Calculated properties

Calculations on the reaction Al(C2H5)2(Cp)* → Al(C2H5)2* + (Cp)* on Al-terminated Al3Ti(110) with RPBE//rev-vdW-DF2 (remark: the barrier may be far too high, as the path may not begin at the reactant's lowest pose; DFT didn't follow the whole path; the reactant is unbound in this method, so this means little) yield an activation energy (E_a) relative to the adsorbed reactant state of 0.32 eV. Calculations on the reaction IrO(chd)* → Ir(chd)* + O* on Ir(111) (chd: 1,3-cyclohexadiene) with rev-vdW-DF2 (remark: this method missed its lab check) yield an activation energy (E_a) relative to the adsorbed reactant state of 0.37 eV. Calculations on CH3NCNCH3_ads → CH3NCNCH2_ads + H_ads on silicon-terminated CoSi2(111) with RPBE//rev-vdW-DF2 yield an activation energy (E_a) relative to the adsorbed reactant state of 1.66 eV and an apparent activation energy relative to the gas-phase reactant of 0.37 eV. Calculations on SiI3* dissociation to SiI2* + I* at the (321) surface of molybdenum with optB88-vdW//rev-vdW-DF2 (remark: the same calculation in rev-vdW-DF2 missed its lab check; a reactant or product has no intact minimum; further bonds break past the saddle) yield an activation energy (E_a) relative to the adsorbed reactant state of 0.03 eV. With RPBE//rev-vdW-DF2, we obtain for the reaction CH3CHCHCH2* → CH2CHCHCH2* + H* on Ru(10-15) an activation energy (E_a) relative to the adsorbed reactant state of 0.19 eV. With rev-vdW-DF2, we obtain for the surface reaction CH3CH2CH2* → CH3CH2CH* + H* on the Si-terminated IrSi(011) surface (axes b < a < c) (remark: this method missed its lab check) an activation energy (E_a) relative to the adsorbed reactant state of 1.02 eV. With RPBE//rev-vdW-DF2, we obtain for the reaction Ti(Cp)* → Ti* + (Cp)* on Si/Ti-terminated C54-TiSi2(131) (axes a < b < c) (remark: a much lower path may exist) an activation energy (E_a) relative to the adsorbed reactant state of 1.84 eV. Calculations on *SiBrI → *SiI + *Br on t-MoSi2(112) (tetragonal phase, Si-terminated) with r²SCAN+rVV10//rev-vdW-DF2 (remark: the same calculation in rev-vdW-DF2 missed its lab check) yield an activation energy (E_a) relative to the adsorbed reactant state of 0.22 eV. Calculations on SiHN(CH3)2* dissociation into N(CH3)2* and SiH* on the Ni/Si-terminated NiSi(111) surface with RPBE//rev-vdW-DF2 yield an activation energy (E_a) relative to the adsorbed reactant state of 0.05 eV. With rev-vdW-DF2, we obtain for AlH3* → AlH2* + H* on Al/Co-terminated CoAl(110) (remark: this method missed its lab check) an activation energy (E_a) relative to the adsorbed reactant state of 0.01 eV and an apparent activation energy relative to the gas-phase reactant of -3.62 eV. With rev-vdW-DF2, we obtain for decomposition of adsorbed C2H5 to adsorbed CH3 and adsorbed CH2 on the Rh(211) surface (remark: this method missed its lab check) an activation energy (E_a) relative to the adsorbed reactant state of 0.97 eV. With optB88-vdW//rev-vdW-DF2, we obtain for the reaction Al(C2H5)2(EtCp)* → Al(C2H5)(EtCp)* + C2H5* on Al/Ni-terminated NiAl(110) (remark: the same calculation in rev-vdW-DF2 missed its lab check; a bond is so stretched that an adsorbate may be little more than its pieces; the path may not begin at the reactant's pose) an activation energy (E_a) relative to the adsorbed reactant state of 0.06 eV. With RPBE//rev-vdW-DF2, we obtain for the reaction CH2CHC* → CHCHC* + H* on Ni(111) an activation energy (E_a) relative to the adsorbed reactant state of 0.69 eV. Calculations on decomposition of adsorbed CoO(CH2CHCH2) to adsorbed CoO and adsorbed CH2CHCH2 on the Co(0001) surface with optB88-vdW//rev-vdW-DF2 (remark: the same calculation in rev-vdW-DF2 missed its lab check) yield an activation energy (E_a) relative to the adsorbed reactant state of 0.79 eV. With optB88-vdW//rev-vdW-DF2, we obtain for the reaction H2O* → OH* + H* on Al-terminated RuAl(100) precovered with 20.5 O per nm² (1.07 nm² cell) (remark: the same calculation in rev-vdW-DF2 missed its lab check on clean surfaces' barriers; the surface itself rearranges; the layer has a lower arrangement that the search missed; the barrier may be too high, as the path starts above the reactants' lowest state; the layer rearranges into a higher form than its reference, and a lower one may exist; may include a further rebuilding of the surface) an activation energy (E_a) relative to the adsorbed reactant state of 2.06 eV. With optB88-vdW//rev-vdW-DF2, we obtain for the reaction Al(acac)I* → AlI* + acac* on Al/Ir-terminated IrAl(110) (acac: acetylacetonate) (remark: the same calculation in rev-vdW-DF2 missed its lab check; DFT didn't follow the whole path) an activation energy (E_a) relative to the adsorbed reactant state of 1.44 eV. Calculations on the reaction chain-C6* → CCCCC* + C* on Si-terminated PtSi(011) (axes b < a < c) (chain-C6: a chain of bare carbon atoms) with rev-vdW-DF2 (remark: this method missed its lab check) yield an activation energy (E_a) relative to the adsorbed reactant state of 2.60 eV. With r²SCAN+rVV10//rev-vdW-DF2, we obtain for the reaction CH3CHCH2* → CH2CHCH2* + H* on Co/Si-terminated CoSi(100) precovered with 15.4 Si per nm² (1.17 nm² cell) (remark: the same calculation in rev-vdW-DF2 missed its lab check on clean surfaces' barriers; the surface itself rearranges; the barrier may be too high, as the path starts above the reactants' lowest state; the layer rearranges into a higher form than its reference, and a lower one may exist; the slab's lower magnetic state isn't used) an activation energy (E_a) relative to the adsorbed reactant state of 1.84 eV. With RPBE//rev-vdW-DF2, we obtain for the reaction CH3C(CH3)O* → CH3CCH3* + O* on W(110) an activation energy (E_a) relative to the adsorbed reactant state of 0.19 eV and an apparent activation energy relative to the gas-phase reactant of -0.54 eV. Calculations on PO* dissociation to O* and P* on δ-Ni2Si(100) with Ni termination (indexed with b < a < c) with RPBE//rev-vdW-DF2 yield an activation energy (E_a) relative to the adsorbed reactant state of 0.10 eV. With rev-vdW-DF2, we obtain for SiH3Cl_ads → SiH3_ads + Cl_ads on silicon-terminated NbSi2(10-12) (remark: this method missed its lab check) an activation energy (E_a) relative to the adsorbed reactant state of 0.22 eV and an apparent activation energy relative to the gas-phase reactant of -0.78 eV. Calculations on the reaction Mo(NH)(OH)Cl2* → Mo(NH)(OH)Cl* + Cl* on Mo/N-terminated β-Mo2N(001) with rev-vdW-DF2 (remark: this method missed its lab check; the program warned about an electronic state) yield an activation energy (E_a) relative to the adsorbed reactant state of 0.72 eV. With r²SCAN+rVV10//rev-vdW-DF2, we obtain for the surface step [CuO(Me-amd)]_ads → [CuO]_ads + [Me-amd]_ads on the Cu(111) facet (Me-amd: N,N'-dimethylacetamidinate) (remark: the same calculation in rev-vdW-DF2 missed its lab check) an activation energy (E_a) relative to the adsorbed reactant state of 0.86 eV. With r²SCAN+rVV10//rev-vdW-DF2, we obtain for splitting of chemisorbed or physisorbed Al(C2H5)I2 into AlI2* + C2H5* on aluminum-terminated θ-CuAl2(001) (remark: the same calculation in rev-vdW-DF2 missed its lab check) an activation energy (E_a) relative to the adsorbed reactant state of 0.54 eV and an apparent activation energy relative to the gas-phase reactant of -1.42 eV.